Computed values

Formula, Symmetry, System, Functional, Remark, Result
MoF6(ads) → MoF5(ads) + F(ads) on Si-terminated Mo5Si3(110), -, -, optB88-vdW//rev-vdW-DF2, this method puts whole depositions too far uphill, reaction energy for separately adsorbed reactants and products -1.34 eV
(101)-oriented α-cristobalite SiO2 with a single-silanol surface concentration of 4.9 × 10¹⁴ cm⁻², -, "O atom (in C5H14OSbSiTe; bonded to C and Sb; accepting an H bond from O) of the adsorbed product of the step O-Sb(OEt)2* + Te(SiMe3)2 → O-Sb(OEt)(Te(SiMe3))* + SiMe3(OEt) (earlier: Sb(OEt)3 binds at O-H and loses OEt as EtOH), coverage 0.61 per nm²", r²SCAN ΔSCF on r²SCAN+rVV10 geometries, "not checked against measurements; the product may have lower forms; less sure, as electrons probably drifted into a level that the hole pulls down", core-level O 1s binding-energy shift (relative to O bonded to C and Sb in gaseous Sb(OEt)3) 0.19 eV; final-state (screening) part of the O 1s shift (relative to O bonded to C and Sb in gaseous Sb(OEt)3) -0.85 eV
HfC, Fm-3m, "Sb migration by the vacancy mechanism, on Hf's site, paired with a vacancy of Hf", PBEsol on r²SCAN geometries, not checked against measurements, "Eb(solute–vacancy), with Eb > 0 for attraction 2.69 eV"
wurtzite AlN, "P6_3mc, no. 186", "Pt(Al), net spin 3 μB at charge 0 and 2 μB at charge -1", DD-r²SCAN, such values missed their lab check, "ΔE_rel at q = 0, initial geometry q = -1 0.64 eV; Huang–Rhys factor in charge state 0, starting from the geometry of charge state -1 16; effective mode energy in charge state 0, one-dimensional 0/-1 configuration coordinate 30 meV; ΔE_rel at q = -1, initial geometry q = 0 0.63 eV; Huang–Rhys factor in charge state -1, starting from the geometry of charge state 0 16; effective mode energy in charge state -1, one-dimensional 0/-1 configuration coordinate 30 meV"
a free-standing (0001) film of 6 cation layers cut from wurtzite (P63mc) ZnO, -, "2×2 cell, with 1 × (NH2⁻ added on the positive face and H⁺ added on the negative face) per 36 Å² cell", r²SCAN+rVV10, not checked against measurements, average bond length in cation layer 1 from the positive polar surface 1.961 Å; average bond length in cation layer 2 from the positive polar surface 1.949 Å; average bond length in cation layer 3 from the positive polar surface 1.946 Å; average bond length in cation layer 4 from the positive polar surface 1.947 Å; average bond length in cation layer 5 from the positive polar surface 1.947 Å; average bond length in cation layer 6 from the positive polar surface 1.927 Å
an extra P atom in amorphous MoN, -, "relaxed from the largest voids, mean over sites", r²SCAN, a learned potential made the glass, Bader partial charge of phosphorus at the transition state of the lowest-activation-energy hop 0.05 e; volume assigned to phosphorus by Bader partitioning at the transition state of the lowest-activation-energy hop 14.7 Å3; on-site magnetic moment of phosphorus at the saddle point of the lowest-activation-energy hop 0 Bohr magnetons; closest-atom distance from P at the transition state of the lowest-barrier diffusion hop 1.86 Å
O interstitial near the SiO2/4H-SiC(11-20) interface, -, "0.0 Å into the amorphous SiO2 from interface 1, bonded to 3 Si at charge +2, bonded to 2 Si at charge -2", TASK, one site in one model; shallow levels aren't counted; includes a wider rearrangement of the stack; the defect moves or rebonds away from this site; its depth differs with its charge, "q(EF = E_VBM), 4H-SiC 2 e; lowest-formation-energy charge state at the 4H-SiC conduction band minimum -2 e"
the reaction H2O2* → 2 OH* on Ir(111) precovered with 9.7 O per nm², -, 1.03 nm² cell, harmonic transition-state theory on rev-vdW-DF2, "this method missed its lab check on clean surfaces' barriers; the layer rearranges into a higher form than its reference, and a lower one may exist; a structure isn't fully relaxed; the search may have missed a lower arrangement of the layer", "log10 of the forward rate coefficient in s⁻¹ at 200 °C 11.1; log10 of the forward rate coefficient in s⁻¹ at 300 °C 11.4; log10 of the forward rate coefficient in s⁻¹ at 400 °C 11.7; log10 kb (s⁻¹ per site, unit coverages) at 300 °C -4.0"
amorphous In-Ga-Zn oxide (In:Ga:Zn = 2:1:1), -, "Zn atom (bonded to 4 O; 3.96 Å from the defect) at an O vacancy with one H 2.2 Å away (charge -1; as H on metal; the missing O was bonded to 1 In and 2 Ga; the metals nearest to the vacant site are Ga at 1.0 Å, Ga at 1.8 Å, In at 2.7 Å, In at 3.0 Å and Zn at 3.4 Å)", r²SCAN, "not checked against measurements; a learned potential made the glass; metals trap two of the electrons, and in HSE06 such forms are almost never as stable as charge +1; without the cell's charged background, about 0.2 eV higher per unit of positive charge; with the core hole its sign may differ", "initial-state Zn 1s core-level shift (CLS) from the mean Zn binding energy in the defect-free film 0.25 eV; initial-state contribution to the Zn 1s binding energy shift, referenced to the same atom with no defect present -0.24 eV"
amorphous phase of In-Ga-Zn-O with 10:1:1 cation stoichiometry, -, "In atom (bonded to 5 O at 2.09 to 2.35 Å), defect-free, quenched sample 5", LAK on r²SCAN geometries, "such values missed their lab check, which had only other elements; a learned potential made the glass", quadrupole coupling constant C_Q of ¹¹⁵In -246 MHz
a free-standing (112) film of 8 cation layers cut from tetragonal (P42/nmc) HfO2, -, "indexed on a 3.6 × 3.6 × 5.2 Å cell, with 1 × (O replaced by NH) on each face per 36 Å² cell", r²SCAN on r²SCAN+rVV10 geometries, not checked against measurements; the bare film is only metastable; it may have no barrier to the lower form; only metastable, "substitution energy relative to the clean slab, per O replaced by NH, with NH3 as reactant and H2O as by-product (negative if exothermic) 0.747 eV"
β-Si3N4(0001) with 6.0 NH2 and 6.0 NH per nm², -, "band of the antisymmetric N-H stretch of weakly hydrogen-bonded NH2 bonded to Si (one mode per cell) at the reacting site after the step N-H* + Ru(EtCp)(dmpd) → N-Ru(EtCp)* + Hdmpd (dmpd = 2,4-dimethylpentadienyl), 1.5 nm² cell", r²SCAN+rVV10, not checked against measurements; the product may have lower forms, IR band intensity per simulation cell (electric field along the surface normal) 10 km/mol
monoclinic ZrO2, "P2_1/c, no. 14", "Ge(Zr)–O(i), charge +2, at a 3-fold site of O, C1 symmetry, local vibrational mode: the highest of 2, mainly a stretch of O-O", r²SCAN, "its lab check passed, but had no case like this", harm. freq. 885 cm^-1; vibrational frequency in the harmonic approximation with both oxygen atoms of the defect as oxygen-18 rather than oxygen-16 861 cm^-1; localized-mode frequency in the harmonic approximation with an O at 1.47 Å from the defect's O labeled as ¹⁸O rather than ¹⁶O 859 cm^-1
(001)-oriented polar orthorhombic Hf0.5Zr0.5O2 (space group Pca2_1) between short-circuited (110)-oriented molybdenum electrodes, -, "8 cation planes thick, ordered alloy, bcc Mo strained to fit the film, abrupt single-domain model, polarization counted from cubic fluorite, with Al in place of the metal of the electrode's first plane at its top interface, polarized toward the top interface, at the interface that the polarization points away from", r²SCAN+rVV10, not checked against measurements, distance along the interface normal from the film's last cations to the 1st electrode layer 2.76 Å; buckling of the interfacial electrode plane 0.27 Å; total Bader charge in the interface-side half of the electrode slab 2.97 e/nm²; mean O Bader charge (outermost O sites of the film) -1.25 e; max. height of film O above the film's terminating cation layer 1.46 Å
RhAl, "Pm-3m, no. 221", "randomly distributed substitutional Mg on Al sites, 11.8 per 100 lattice sites, or 24% of the Al sites", LDA on PBEsol geometries, -, density of states at the Fermi level 0.20 states/(eV atom)
gaseous B(vinyl)Cl2, -, name: dichloro(vinyl)borane, binary-encounter-Bethe (BEB) theory on G0W0 levels//ωB97X-D3(BJ), not checked against measurements, "rate coefficient for ionization by electron impact (Maxwell–Boltzmann distribution, k_BT_e = 2 eV) 2.3e-16 m³/s; rate coefficient for ionization by electron impact (Maxwell–Boltzmann distribution, k_BT_e = 3 eV) 2.2e-15 m³/s; rate coefficient for ionization by electron impact (Maxwell–Boltzmann distribution, k_BT_e = 5 eV) 1.7e-14 m³/s; rate coefficient for ionization by electron impact (Maxwell–Boltzmann distribution, k_BT_e = 10 eV) 9.2e-14 m³/s"
pristine Mo(110), -, "band of the C-H stretch of CH3 bonded to three Mo (one mode per cell) at the reacting site after the step OMe* → O* + CH3* (earlier: OMe is adsorbed alone), 1.1 nm² cell", rev-vdW-DF2, the product may have lower forms, average interatomic distance in the bonds that stretch 1.106 Å
hafnon (HfSiO4), -, "Ge(Hf), charge +1, spin 1/2, about C1 symmetry, nucleus: O with 1 Si at 1.57 Å and 1 Hf at 2.08 Å, 2.56 Å from the atom with the most spin", r²SCAN on HSE06 geometries, in a test radical the isotropic part was over 25% off the all-electron value, isotropic part of the ¹⁷O hyperfine tensor -16.2 MHz; anisotropic ¹⁷O hyperfine coupling constant b (A∥ = a + 2b) -17.6 MHz
amorphous indium-zinc oxide (2:1 In:Zn), -, "Zn atom (bonded to 4 O; 2.49 Å from the defect) at interstitial H (charge -1; as a hydroxyl; nearest metals In at 2.5 Å, Zn at 2.5 Å, In at 2.6 Å, In at 2.7 Å and In at 3.0 Å)", r²SCAN, "not checked against measurements; a learned potential made the glass; it may ionize in a larger cell; metals trap two of the electrons, and in HSE06 such forms are almost never as stable as charge +1; without the cell's charged background, about 0.2 eV higher per unit of positive charge; with the core hole its sign may differ", "initial-state Zn 1s core-level shift (CLS) from the mean Zn binding energy in the defect-free film -0.15 eV; initial-state contribution to the Zn 1s binding energy shift, referenced to the same atom with no defect present -0.24 eV"
amorphous phase of In-Ga-Zn-O with 3:2:1 cation stoichiometry, -, "O atom (bonded to 3 In and 1 Ga at 1.95 to 2.36 Å), defect-free, quenched sample 8", r²SCAN with semicore states, such values missed their lab check; a learned potential made the glass, NQCC C_Q for ¹⁷O 1.65 MHz
OsAl, Pm-3m, "Zr migration by the vacancy mechanism, on Al's site, paired with a vacancy of Al", RPBE on r²SCAN geometries, the same calculation in r2SCAN missed its lab check; an upper bound, activation energy for diffusion with a frozen-in vacancy concentration 3.51 eV
scandium–oxygen bond rupture by the combined action of HF and H3O⁺ in water for the Sc(OH)2(H2O)–OSi(OH)3 cluster representing scandium silicate, -, "3 further explicit waters, etchant at 1 mol/L, its parts already together, a path on which the metal first binds the new group", ωB97M-V/SMD//B3LYP-D4, "this method missed its lab check; includes the metal's uptake of water; the metal may hold too few waters; forms with a further bridge, which can be much lower, were left out", Gibbs free energy of the product complex relative to the separated reactants at 25 °C -132.8 kJ/mol
a-InGaZnO4 surface at a coverage of 6.9 OH/nm², -, "band of the O-H stretch of OH bonded to In and Zr (mixed with the O-H stretch of OH bonded to Ga; one mode per cell) at the reacting site after the step O-ZrCl3* + H2O → O-ZrCl2(OH)* + HCl (earlier: ZrCl4 binds at O-H and loses Cl as HCl), 1.2 nm² cell", rev-vdW-DF2, "not checked against measurements; one small patch, and a learned potential made the glass; other bonds also changed, which the equation doesn't show; the product may have lower forms", IR band intensity per simulation cell (electric field along the surface normal) 0.4 km/mol
the reaction NiCl2* → NiCl* + Cl* on Al/Ni-terminated NiAl(110) precovered with 12.8 H per nm², -, 0.94 nm² cell, rev-vdW-DF2, "this method missed its lab check on clean surfaces' barriers; the barrier may be too high, as the path starts above the reactants' lowest state; the saddle has no imaginary mode on a rigid slab; the layer rearranges into a higher form than its reference, and a lower one may exist", "reverse activation energy relative to the separately adsorbed products 0.61 eV; transition-state energy referenced to the vapor-phase reactant -2.61 eV; transition-state energy relative to that on the clean surface, both referenced to the gas phase 0.26 eV"
aqueous H2O2/NH3 oxidation of the edge SiH2-Si bond on an H-terminated Si10 cage representing Si(100), -, "3 further explicit waters, etchant at 1 mol/L, its parts already together, multistep oxidation", B3LYP-D4/C-PCM, this method missed its lab check, Gibbs free energy increase at 25 °C between the two points that define the ωB97M-V barrier 87.6 kJ/mol
splitting of surface-bound SiH3Cl into surface-bound SiH3 and Cl on the Co/Si-terminated (100) face of CoSi already carrying 4.3 PF3 adsorbates per square nanometer, -, 1.17 nm² cell, harmonic transition-state theory on r²SCAN+rVV10//rev-vdW-DF2, the same calculation in rev-vdW-DF2 missed its lab check on clean surfaces' barriers; the slab's lower magnetic state isn't used, "log10 kb (s⁻¹ per site, unit coverages) at 300 °C 3.5; base-10 logarithm of the reaction probability per incident gas molecule at 300 °C, if not blocked by the layer -0.1"
gaseous Ge(NMe2)4, -, name: tetrakis(dimethylamino)germane, G0W0@ωB97X-D3(BJ)//ωB97X-D3(BJ), -, "BE of occupied level 13 (levels counted from the highest, degeneracies grouped) 15.9 eV; BE of occupied level 14 (levels counted from the highest, degeneracies grouped) 17.5 eV; BE of occupied level 15 (levels counted from the highest, degeneracies grouped) 19.9 eV"
clean TiN(100) surface, -, "C atom (in C4H12HfN2; bonded to 3 H and N; C-N 1.44 Å) of the adsorbed product of the step Hf(NMe2)3* → Hf(NMe2)2* + NMe2* (earlier: Hf(NMe2)4 dissociates at its bond to NMe2), coverage 0.86 per nm²", r²SCAN ΔSCF on r²SCAN+rVV10 geometries, not checked against measurements; the program warned about the relaxation's electronic state; the product may have lower forms, "initial-state part of the C 1s shift (relative to C bonded to 3 H and N in gaseous Hf(NMe2)4, a mean over 8 such atoms, after adding the adsorbate-free surface's work function) -0.20 eV"
alpha-Al2O3, -, "Ir(i), charge +1, atom: O with 4 Al at 1.85 to 2.40 Å and 1 Ir at 2.01 Å, 2.0 Å from the defect", r²SCAN ΔSCF, such values missed their lab check, "O 1s core-level shift relative to the perfect crystal 0.61 eV; initial-state component of the oxygen 1s XPS chemical shift, referenced to the defect-free host 1.10 eV; screening contribution to the O 1s binding-energy shift with respect to the pristine crystal -0.49 eV"
solid Tl(C12H28NP2S2) (C12H28NP2S2 has SMILES CC(C)P(=S)(N=P([S-])(C(C)C)C(C)C)C(C)C), -, "molecular crystal, space group P-1, 2 formula units per primitive cell", rev-vdW-DF2, "this method missed its lab check on differences between like compounds; probably too high, as the crystal has no thermal expansion or disorder; the crystal's vibrations may need more k-points", sublimation entropy ΔS_sub at 298 K and 1 bar 249 J/(mol K)
zincblende GaAs, "F-43m, no. 216", "N(As)–S(As), charge +1, Cs symmetry, local vibrational mode: the 2nd highest of 3", r²SCAN, the cell may be too small, change in harmonic vibrational frequency on ¹⁵N labelling of the ¹⁴N atom of the defect -14.2 cm^-1
rutile TiO2, P42/mnm, "W on Ti's site, charge 0, spin 1, about Cs symmetry, nucleus: W with 6 O at 1.87 to 1.99 Å, part of the defect, 3.61 Å from the atom with the most spin", r²SCAN on HSE06 geometries, -, Voronoi atomic spin population ρ 0.558 electrons